DFT results

## the aqueous equilibrium [Co(NH2OH)2(H2O)4]²⁺ + NH2OH ⇌ [Co(NH2OH)3(H2O)3]²⁺ + H2O, ligand, in any protonation state: hydroxylamine
PBE0-D3(BJ)/SMD//B3LYP-D4 with 12 explicit outer waters results
remark: the same calculation in ωB97M-V/SMD missed its lab check; the method's mean absolute error on like measurements is 3.3 log units
lg K for complex formation at 25 °C: 2.7

## first transition state in the aqueous oxidation of the Si-Si bond of SiF2-Si on an edge of a ten-atom cage cut from silicon and capped with H, as on a (100) face (a cluster model of silicon) by peracetic acid with HF, 3 further explicit waters, etchant at 1 mol/L, its parts already together, multistep oxidation; at this point: Si-O forms and H transfer
B3LYP-D4/C-PCM results
Si–Si_LG distance (LG: leaving group): 2.360 Å
unsigned wavenumber of the imaginary mode: 169 cm-1
incipient Si–O bond length: 2.137 Å
∠(forming bond, bond to LG): 82 deg

## o-HfO2 in Pca2_1, lanthanum substituting for hafnium neighboring magnesium substituting for hafnium (La_Hf–Mg_Hf), lowest-energy configuration for each charge state
HSE results
remark: not checked against measurements
relaxation volume ΔV_rel of the 0 charge state: 13.0 Å3

## α-Al2O3, fluorine substituting for oxygen neighboring nitrogen substituting for oxygen (F_O–N_O), charge -1, spin 1/2, about C1 symmetry, nucleus: O with 4 Al at 1.82 to 2.01 Å, 3.46 Å from the atom with the most spin
DD-PBE0 on HSE06 geometries results
remark: this charge is never the stable one
isotropic ¹⁷O hyperfine constant A_iso: -20.7 MHz
axial component of the ¹⁷O hyperfine tensor, (A∥ − A_iso)/2: -1.26 MHz
oxygen-17 quadrupole coupling constant (QCC): 1.99 MHz
integrated spin magnetization in the atom's Voronoi volume: 0.022 electrons

## gallium-doped wurtzite Zn0.67Mg0.33O (4.17% of the cation sites) with 2.08% compensating cation vacancies, zero stress, single Zn29Mg16Ga2O48 SQS, homogeneous polarization switching via the nonpolar h-BN-like phase
r²SCAN results
remark: the same calculation in r2SCAN+rVV10 missed its lab check; real films switch at far lower fields
forward-switching intrinsic Ec, from the steepest gradient of the energy–polarization path: 11.9 MV/cm
intrinsic coercive field from max. dE/dP along the path, backward switching: 10.4 MV/cm

## Si(100)-(2×1), with one H on each dimer atom, reaction Si-H* + Y(MeCp)3 → Si-Y(MeCp)2* + MeCpH (ligand exchange on a hydrogen-ended surface), 1.18 nm² cell
r2SCAN+rVV10 results
outward dipole change Δμ per cell (TS − initial surface): 0.56 e Å
Hirshfeld charge at the TS geometry of the Si atom taking part in the reaction: -0.02 e
Hirshfeld charge at the TS geometry of the H atom taking part in the reaction: -0.01 e
Hirshfeld charge at the TS geometry of the Y atom taking part in the reaction: 0.67 e
outward dipole of the supercell after the reaction and removal of any gaseous by-product, minus that of the pre-reaction surface: 0.63 e Å

## AlSb in F-43m, copper on the aluminum sublattice at the Sb-core 30° Shockley partial dislocation, Burgers vector 1/6⟨112⟩, line along ⟨110⟩, glide plane (111), core structure: glide set, with its core atoms paired along the line, one defect per 17.5 Å of line
r²SCAN results
remark: this method missed its lab check in Si
Eb to the dislocation (q = 0, Eb > 0 attractive): 0.80 eV

## reaction Ir(EtCp)(chd)* + O* → Ir(chd)* + cyclo[C(CH2CH3)(O)CHCHCHCH]* on Ir(211), chd: 1,3-cyclohexadiene
optB88-vdW//rev-vdW-DF2 results
remark: this method puts whole depositions too far uphill; an adsorbate's ring lies on the surface, and has nearly left its metal
reaction energy E_rxn, non-interacting separate adsorbates: -0.48 eV